DFT results

When a pair of neutral I and W atoms in vacuum (vs. Ecm, classical scattering on the repulsive part of V(r), lowest state found) is calculated with scalar-relativistic r2SCAN (remark: not checked against measurements), the transport cross section at 100 eV is 5.87 Å², the transport cross section at 300 eV is 3.77 Å², the transport cross section at 1000 eV is 2.14 Å² and the transport cross section at 3000 eV is 1.20 Å².

We ran r2SCAN meta-GGA on an excess Na atom in non-crystalline Ta50Si20N30 (starting positions at the largest voids, after relaxation, mean over sites) (remark: a learned potential made the glass) and found that its Bader partial charge of sodium at rest, not at the saddle point is 0.79 e, its VB(Na), relaxed site is 7.0 Å^3, its magnetic moment of Na at rest (not at a saddle point) is 0.0 μ_B and its equilibrium distance between Na and the closest atom is 2.27 Å.

We ran transition-state theory on r2SCAN+rVV10 on RuO4 adsorbed on a full inhibitor layer of butyltrihydroxysilane (bound by Si(nBu)(OH)3 + NH2* → SiC4H11O3* + NH3; 3.4 per nm²), less one molecule per cell, on amorphous Si3N4 with 4.3 NH2 and 4.3 NH per nm² (1.16 nm² cell, gas at 10 Pa) (remark: not checked against measurements; one patch of a glass that a learned potential made; the reference layer relaxed to a lower form; the slab has a lower form; with estimated vibrations) and found that its log10 of the equilibrium site occupancy (fraction of sites) by the intact molecule at 250 °C, neglecting reactions is -4.2.

We ran r2SCAN+rVV10 on a surface Al atom (bonded to 6 Ni and 2 Al, and to O of the adsorbate; 0.2 Å above the adsorbate-free surface's top heavy atom) beside intact adsorbed Si(OEt)4 on pristine NiAl (110) facet (surface coverage 1.08 nm⁻²) (remark: partly dissociated, with a bond stretched by over 18%) and found that its smallest bond length d(Al–Ni) is 2.50 Å, its longest Al–Ni bond length is 2.69 Å, its minimum bond distance r_min(Al–Al) is 2.90 Å, its largest bond length d(Al–Al) is 2.91 Å and its bond length between surface Al and adsorbate O is 1.89 Å.

When a metal with a share of the trapped electrons at interstitial H (charge -1; with two electrons trapped on metals) in amorphous In-Ga-Zn oxide (In:Ga:Zn = 3:2:1) is calculated with r2SCAN ΔSCF (remark: not checked against measurements; a learned potential made the glass; without the cell's charged background, about 0.2 eV higher per unit of positive charge; some sites may ionize in a larger cell; most sites include a lasting rearrangement of the glass; most sites are probably less stable than at charge +1), the mean In 3d core-level binding-energy shift over 15 In sites (relative to the In mean in the defect-free film) is -0.33 eV, the minimum In 3d core-level shift (CLS) across 15 In sites, referenced to the mean In binding energy in the defect-free film is -0.84 eV, the In 3d chemical shift with respect to the average In 3d binding energy in the defect-free film, highest of 15 sites where that atom is indium is -0.02 eV, the ΔEB(In 3d) relative to the In average in the defect-free film (mean of the 8 sites coordinated to 4 O) is -0.39 eV and the ΔEB(In 3d) relative to the In average in the defect-free film (mean of the 4 sites coordinated to 5 O) is -0.31 eV.

We ran r2SCAN+rVV10 on the reaction Al-O + H2O → Al-OH + H-O of one molecule with one Al-O bond in Al2SiO5 glass (3-bond average, typical sites) (remark: barely checked against measurements; a learned potential made the glass; probably about 0.2 eV too low, to judge by coupled cluster on molecules; the search is unsure in glasses with a metal; at some sites the attacked bond doesn't fully break) and found that its transition state energy ETS (referenced to the free gas and pristine glass) is 1.63 eV.

We ran r2SCAN meta-GGA on the recoil ejection of F from the surface of slab of Si(100)-(2×1) with each dimer atom capped by one Cl and 0.8 caps per nm² subsequently exchanged for F (1.18 nm² slab at 0 K, F launched along the outward normal from 0.44 Å below the top atom, 1 bond to substrate Si) (remark: this method missed its lab check on differences between elements' cohesive energies) and found that its rigid dissociation energy for loss of neutral F (no atoms relaxed) is 5.75 eV.

We ran DFT (PBEsol) on randomly placed Mo atoms on Al sites in Al5Mo (space group R-3c) (Al-site fraction 8%, overall site fraction 6.2/100) and found that its N(EF) is 0.32 states/(eV atom).